DFT results

Calculations on Pd2Al3Sn in Pn-3m with r²SCAN (remark: doubtful) yield a formation energy referenced to the Fm$\bar{3}$m phases of PdAl$_{2}$ and PdSn$_{2}$ of 15.88 meV per atom.